First-principles data

crystal & system & functional & remark & energy of the conduction valley at 0.25 of the way from K to H relative to the band edge (undoped host) [eV] & change on doping in the energy of the conduction valley at 0.25 of the way from K to H relative to the band edge [eV] & depth of the valence valley at K below the valence band edge (undoped host) [eV] \\
\hline
Se-site-doped 2H-WSe$_{2}$ (P63/mmc) with an atomic ratio N/(Se + N) of 2.08% (6.7×10²⁰ cm⁻³) & neutral dopants periodically arranged in the layered bulk, cell fixed to the undoped r2SCAN+rVV10 one, spin-orbit interaction omitted & TASK on r²SCAN+rVV10 geometries & not checked against measurements; its carriers are neither clearly free nor bound & 0.097 & -0.106 & 0.222 \\